First-principles data

v2-sregTM run on Nb2NiBi (P2_1/m, No. 11), (010)-plane biaxial strain: +1% finished: computed E_g = 0.00 eV
rev-vdW-DF2 run on SnPt3S4Se4 (P3m1, No. 156), under 2 GPa finished: computed E_g = 0.00 eV
r2SCAN+D3(BJ) run on C6H2B2Br2Se4 (P-1, No. 2), using the C6H2B2Cl2Se4 cell parameters finished: computed E_g = 3.22 eV
LDA (VWN) run on Ta2Ir5RuGe4 (I4/mmm) finished: computed E_g = 0.00 eV
HSE06 run on YLu2Sc3Pd6 (Immm) finished: computed E_g = 0.00 eV
GGA-PBEsol run on CdSiP2 (I-42d), +1.5% biaxial strain in the (001) plane, other dimensions held finished: computed E_g = 1.23 eV; vs measured: unstrained CdSiP2 (I-42d): band gap = 2.2 eV
HSE06 run on Lu3CuSiSe7 (P6_3, No. 173) finished: computed E_g = 2.52 eV
HSEsol run on Cs2UI6 (P-3m1, No. 164) finished: computed E_g = 2.49 eV
PBEsol+DMFT run on V7Cr (I4/mmm, No. 139) finished: computed E_g = 0.00 eV
rev-vdW-DF2 run on Nb2GeSe2 (R-3m, No. 166), -1.2% [1-100] uniaxial strain finished: computed E_g = 0.00 eV
MS0 run on MgYRh2Ga2 (P-3m1, No. 164) finished: computed E_g = 0.00 eV
r2SCAN-L run on ordered Si1.5Sn0.5C (P3m1, No. 156), under 8 GPa finished: computed E_g = 0.00 eV